DFT results

Formula; Case; Method; Remark; Minimum adsorbate–substrate bond length d(F–W) [Å]; Maximum F–W bond distance to the substrate [Å]; Vertical position with respect to the top non-H surface atom prior to adsorption [Å]
bare W(110); F atom (bonded to 3 W of the surface) of reacted MoF6 (split into F4Mo (on W) and 2 × F (on W)), coverage 0.88 per nm²; r2SCAN+rVV10; other products may be lower; 2.11; 2.34; 1.5